Simulation summary

At the rev-vdW-DF2 level, the dissociation of adsorbed CH<sub>3</sub>CH<sub>2</sub>I into adsorbed C<sub>2</sub>H<sub>5</sub> and I on Ru(0001) at an EtCp precoverage of 1.9 nm⁻² (slab area 1.59 × 10⁻¹⁴ cm² per cell) (remark: this method missed its lab check on clean surfaces' barriers; the clean surface's cell may differ in width; further bonds break past the saddle) shows an energy of the transition state less that on the clean surface, both relative to the gas of 0.25 eV.